hexafluoroacetylacetone (enol) adsorbed on bare monoclinic HfO2(-111), coverage 0.76 per nm², intact by r2SCAN+rVV10 (remark: at best metastable, as a reacted form is lower in r2SCAN+rVV10) -> shortest F(adsorbate)-Hf(surface) bond length 2.71 angstrom, shortest O(adsorbate)-Hf(surface) bond length 2.09 angstrom, shortest C(adsorbate)-O(surface) bond length 1.37 angstrom, largest change in d(C–O) from the free to the adsorbed molecule 0.162 angstrom, largest-magnitude change in C-C bond length on adsorption (signed) 0.128 angstrom, largest change in d(C–F) from the free to the adsorbed molecule 0.065 angstrom